DFT-PBEsol gives Al1 Co2 Cu1 (P4mm, #99) a second-order elastic constant C33 of 191.6 GPa, a second-order elastic constant C44 of 147.5 GPa, a Poisson's ratio (Voigt–Reuss–Hill average) of 0.317, a polycrystalline P-wave velocity of 6.054 km s⁻¹, a polycrystalline transverse sound velocity of 3.136 km s⁻¹ and a θD from the mean sound velocity of 464.9 K.

rev-vdW-DF2 predicts that ordered VSe0.25S0.75Te (Cm, #8) has a volume per atom of 21.2 A^3/atom.

DFT-PBEsol gives Mn2CSb (P63/mmc) a ΔHf of 0.07 eV per atom.

vdW-DF-cx gives Fe3 Ni1 (Cmmm, #65) a total magnetic moment per atom of 1.92 μ_B/atom.

DFT (LDA) predicts that RuRhNi3Al5 (P4mm) has an electronic DOS in a window of about ±0.2 eV centered on the Fermi energy of 0.441 states/eV per atom.

DFT-PBEsol gives PbCdF4 (P4/mmm) (at 20 GPa) a volume per atom of 12.7 A^3/atom.

DFT-r2SCAN gives BaLaFeTaO6 (I-4) a total magnetic moment per atom of 0.40 μ_B/atom.

DFT-HSE06 gives iron(III) oxybromide (P2/c, #13) a largest local magnetic moment (spin contribution) of 4.096 μ_B.

DFT-r2SCAN gives Fe5 Ni7 (C2/m, #12) (remark: doubtful: it includes the strain energy of another functional's geometry) a ΔHf of -0.06 eV per atom.

DFT-PBEsol gives Ni1 Re1 Sn1 (P-43m, #215) (at 20 GPa) a total magnetic moment per atom of 0.00 μ_B/atom.

SevenNet-l3i5 (machine-learned potential) gives TeO3 (R-3c) (+2.25% shear strain between [1-100] and [11-20]) a strain energy of 1.891 meV per atom and a shear stress of 2.216 GPa.

DFT-PBEsol predicts that La3ScSb5 (P63/mcm) has a mass per unit volume of 7.197 g/cm3, a mean nearest-neighbor separation of 3.075 Å, a unit-cell parameter a of 9.514 Å, a unit-cell parameter c of 6.302 Å and a mean distance d_avg of the 8 nearest atoms from the Sc site of 2.986 Å.

DFT-HSE06 gives gadolinium trifluoride (P6_3/m, #176) a calculated electronic band gap of 9.95 eV. Experimentally, GdF3 (Pnma) has a band gap of 11.0 eV (film).

DFT-r2SCAN predicts that MgZn4SSe4 (I-4m2) (on the lattice of CdZn4SSe4) has a me* of 0.15 m_0.

DFT-HSE06 gives C3 Mo2 N1 Ti2 (R-3m, #166) (on the lattice of Ti2Cr2C3N) an electronic DOS in a window of about ±0.2 eV centered on the Fermi energy of 0.214 states/eV per atom.

MS-PBEl predicts that Mo1 Nb2 S2 Se4 (P3m1, #156) (-1.2% uniaxial strain along [11-20]) has a calculated electronic band gap of 0.00 eV.